Simulation summary

Pb4Ge3Sn (space group Pmm2) was studied in DFT-PBEsol, where its density of states within about 0.2 eV of the Fermi energy equals 0.200 states/eV per atom.

Ni<sub>3</sub>TeO<sub>6</sub> (space group R3) was studied in LAK, where its net spin moment equals 0.2 Bohr magnetons per atom.

Within DFT-PBE, SmMn4Cu5Si4 (space group I4/mcm) is found to have a ΔE<sub>f</sub> of -0.2 eV/atom.

CuV<sub>2</sub>O<sub>6</sub> (space group P-1) ((010) in-plane biaxial strain of -0.75%) was studied in DFT-PBEsol (remark: doubtful), where its lattice strain Δd/d<sub>0</sub> of the (010) planes equals 0.009 %.